Calculated properties

| compound | space group | case | theory | remark | result |
|---|---|---|---|---|---|
| In1 N1 Y3 | Pm3̄m | - | PBEsol | - | DOS near EF (about ±0.2 eV) 0.379 states/eV per atom; GH 70.09 GPa; E_VRH 168.5 GPa; second-order elastic constant C11 193.7 GPa; second-order elastic constant C12 44.71 GPa; second-order elastic constant C44 67.31 GPa |
| ordered Mg₀.₇₅Zn₀.₂₅S₀.₅Se₀.₅ | R3m | - | GW (G₀W₀@HSE06) | - | calculated min. direct gap 4.120 eV |
| HfRu2Al | R-3m | - | r²SCAN | - | density ρ 11.20 g/cm^3; mean nearest-neighbour distance 2.697 Å; length of lattice vector a 4.406 Å; c-axis lattice parameter 10.79 Å; mean bond length between the Hf site and its 8 nearest neighbours 2.698 Å |
| Cu1 In3 Pd2 Y3 | P6̄ | - | PBEsol | - | K0 94 GPa |
| FeZn5 | R32 | - | r2SCAN+rVV10 | not the ground state | volume per atom 13.4 A^3/atom |
| ordered Sn₀.₅Ge₀.₅ | Pmma | P = 2 GPa | SOGGA | - | DOS near EF (about ±0.2 eV) 0.082 states/eV per atom |
| Br1 N1 Ti1 | R3̄m | -3% uniaxial deformation along [112̄0], cell otherwise fixed | optB88-vdW | - | lowest Γ-point phonon frequency excluding acoustic modes (imaginary reported as negative) 81.27 cm⁻¹ |
| Fe1 Ga2 Se4 | I4̄ | - | HSE06 | doubtful: it includes the strain energy of another functional's geometry | E_form -0.69 eV per atom |